Task: estimate the r2SCAN+rVV10 result for the perovskite compound GdScO3 ((001) film, 0% biaxial epitaxial strain, Pnma) (remark: not checked against measurements; functionals give different space groups).
Answer: effective coordination number of Sc 6, maximum displacement of scandium atoms from their ideal sites 0.00 Å and maximum displacement of oxygen atoms from their ideal sites 0.73 Å

Task: estimate the optB88-vdW on rev-vdW-DF2 geometries result for an ordered monolayer of the sulfonic acid C18H38O3S (R-SO3H → RSO3* + ½ H2, R = octadecyl) on bare Mo(110) (4.09 molecules per nm², 2 per cell) (remark: this kind of calculation missed its lab check; such changes were mostly too negative; noisy by about 0.05 eV).
Answer: work function shift relative to the uncoated surface -2.89 eV